DFT results

Nb4W2CoAg (R-3m) was studied in PBEsol+DMFT, where its maximum PM-phase persistent d-shell moment equals 0.829 μB, its max. instantaneous d moment equals 1.747 μB and its ratio of the quasiparticle effective mass to the band mass equals 1.795.

Within HSE06, Cs$_2$NiRhS$_4$ (P2/c) ([010] axis strained uniaxially by -3%) is found to have a magnetic moment per atom of 0.1 μ_B/atom.